{"compound": "GeSiO4", "space_group": "P2/c", "system": "+2% biaxial strain in the (001) plane, other dimensions held", "method": "PET-OMAD-S (machine-learned potential)", "ΔE vs. the undeformed cell [meV per atom]": 12.20, "mean biaxial stress (tension positive) [GPa]": 10.97}
{"compound": "O6Si2Ti", "space_group": "C222", "system": "+1% biaxial strain in the (001) plane", "method": "PBE", "ΔE vs. the undeformed cell [meV per atom]": 0.924, "mean biaxial stress (tension positive) [GPa]": 1.103}
{"compound": "NbMoN2", "space_group": "P-6m2", "system": "+2% biaxial strain in the (0001) plane, other dimensions held", "method": "SevenNet-0 (machine-learned potential)", "ΔE vs. the undeformed cell [meV per atom]": 16.62, "mean biaxial stress (tension positive) [GPa]": 11.91}
{"compound": "wurtzite CdS", "space_group": "P63mc", "system": "+6.75% shear strain between [0001] and [1-100]", "method": "CHGNet 0.3.0 (machine-learned potential)", "ΔE vs. the undeformed cell [meV per atom]": 2.851, "stress in shear [GPa]": 0.501}
{"compound": "In4O4SeS", "space_group": "P-6m2", "system": "-1% biaxial strain in the (0001) plane", "method": "SevenNet-0 (machine-learned potential)", "ΔE vs. the undeformed cell [meV per atom]": 1.662, "mean biaxial stress (tension positive) [GPa]": -1.696}
{"compound": "Br2Cl3F3", "space_group": "Cm", "system": "-3.6% uniaxial strain along [010], other dimensions held", "method": "LDA", "remark": "doubtful: it relaxed to a cell whose proportions differ from the given one's by over 8%", "ΔE vs. the undeformed cell [meV per atom]": 2.497, "σ_uniaxial (tensile > 0) [GPa]": -1.217}
{"compound": "AlCoMnNb", "space_group": "F-43m", "system": "-0.5% biaxial strain in the (001) plane", "method": "LDA", "ΔE vs. the undeformed cell [meV per atom]": 0.853, "mean biaxial stress (tension positive) [GPa]": -2.207}
{"compound": "O6SnSr2Ti", "space_group": "I4/m", "system": "-1.2% biaxial strain in the (001) plane", "method": "rigid-ion Morse (force field)", "remark": "doubtful", "ΔE vs. the undeformed cell [meV per atom]": 3.069, "mean biaxial stress (tension positive) [GPa]": -3.195}
{"compound": "Br6K2Se", "space_group": "Fm-3m", "system": "+1% biaxial strain in the (001) plane", "method": "PET-OMAD-S (machine-learned potential)", "ΔE vs. the undeformed cell [meV per atom]": 0.321, "mean biaxial stress (tension positive) [GPa]": 0.167}
{"compound": "Al2TaNbO8", "space_group": "Cm", "system": "-1% biaxial strain in the (001) plane", "method": "PBE", "ΔE vs. the undeformed cell [meV per atom]": 2.124, "mean biaxial stress (tension positive) [GPa]": -2.589}
{"compound": "MgZn3S4", "space_group": "P-43m", "system": "-0.5% biaxial strain in the (111) plane", "method": "PBE", "ΔE vs. the undeformed cell [meV per atom]": 0.517, "mean biaxial stress (tension positive) [GPa]": -0.667}
{"compound": "AlSe2Tl", "space_group": "I4/mcm", "system": "+1.5% biaxial strain in the (100) plane", "method": "PET-MAD-S 1.6 (machine-learned potential)", "ΔE vs. the undeformed cell [meV per atom]": 2.696, "mean biaxial stress (tension positive) [GPa]": 1.050}
{"compound": "ordered Sb2Se1.5Te1.5", "space_group": "P-1", "system": "-1% biaxial strain in the (001) plane", "method": "r2SCAN+D3(BJ)", "ΔE vs. the undeformed cell [meV per atom]": 1.657, "mean biaxial stress (tension positive) [GPa]": -0.868}
{"compound": "NiTe", "system": "sheet, +1.2% biaxial strain in its plane", "method": "PET-OMat-S (machine-learned potential)", "ΔE vs. the undeformed cell [meV per atom]": 1.452, "avg. in-plane σ_2D (tension > 0) [N/m]": 0.590}
{"compound": "ordered Mg0.375Zn0.625O", "space_group": "Pm", "system": "+2% uniaxial strain along [001]", "method": "PET-OMAD-S+D3(BJ) (machine-learned potential)", "ΔE vs. the undeformed cell [meV per atom]": 1.438, "σ_uniaxial (tensile > 0) [GPa]": 2.078}
{"compound": "AsIn2N", "space_group": "R3m", "system": "+1% biaxial strain in the (11-20) plane", "method": "SevenNet-l3i5 (machine-learned potential)", "ΔE vs. the undeformed cell [meV per atom]": 1.360, "mean biaxial stress (tension positive) [GPa]": 1.000}
{"compound": "CdInO4Sc", "space_group": "Imma", "system": "+1.5% uniaxial strain along [100]", "method": "MACE-MPA-0 (machine-learned potential)", "ΔE vs. the undeformed cell [meV per atom]": 1.384, "σ_uniaxial (tensile > 0) [GPa]": 2.106}
{"compound": "Li2Si2O5", "space_group": "Ccc2", "system": "+2% biaxial strain in the (001) plane", "method": "rigid-ion Morse (force field)", "ΔE vs. the undeformed cell [meV per atom]": 5.210, "mean biaxial stress (tension positive) [GPa]": 3.465}
{"compound": "beta′-AgMg", "system": "-1.5% biaxial strain in the (111) plane", "method": "SevenNet-0 (machine-learned potential)", "ΔE vs. the undeformed cell [meV per atom]": 2.775, "mean biaxial stress (tension positive) [GPa]": -1.625}
{"compound": "HgCdS2", "space_group": "P63mc", "system": "+0.75% shear strain between [0001] and [11-20]", "method": "SevenNet-l3i5+D3(BJ) (machine-learned potential)", "ΔE vs. the undeformed cell [meV per atom]": 0.044, "stress in shear [GPa]": 0.075}
{"compound": "B2Co2La", "space_group": "I4/mmm", "system": "-0.8% biaxial strain in the (001) plane", "method": "SevenNet-0 (machine-learned potential)", "ΔE vs. the undeformed cell [meV per atom]": 1.397, "mean biaxial stress (tension positive) [GPa]": -2.167}
{"compound": "C4Nb2TaTi", "space_group": "P2/m", "system": "+4.5% uniaxial strain along [100], other dimensions held", "method": "MACE-MPA-0 (machine-learned potential)", "ΔE vs. the undeformed cell [meV per atom]": 36.93, "σ_uniaxial (tensile > 0) [GPa]": 22.64}
{"compound": "InO3Sc", "space_group": "R3c", "system": "+1% biaxial strain in the (10-10) plane", "method": "RPBE", "ΔE vs. the undeformed cell [meV per atom]": 1.792, "mean biaxial stress (tension positive) [GPa]": 2.236}
{"compound": "rocksalt NZr", "system": "-2.4% uniaxial strain along [110]", "method": "SevenNet-l3i5 (machine-learned potential)", "ΔE vs. the undeformed cell [meV per atom]": 6.486, "σ_uniaxial (tensile > 0) [GPa]": -7.118}